r2SCAN predicts that InAl<sub>4</sub>As<sub>4</sub>Sb [R3m] ((0001) biaxial strain, ε<sub>∥</sub> = +1%, ε<sub>⊥</sub> = 0) has an electron effective mass of 0.10 m0. r2SCAN+D3(BJ)-ATM gives C<sub>11</sub>H<sub>15</sub>AgCl<sub>2</sub>N<sub>2</sub>O<sub>2</sub> [P1] (remark: doubtful) an electron effective mass of 6.03 m0. GLLB-SC gives demicheleite-(Br) (BiSBr) [Pnma] an electron effective mass of 0.49 m0. HSE06 gives MgTiIrAl [F-43m] an electron effective mass of 0.91 m0.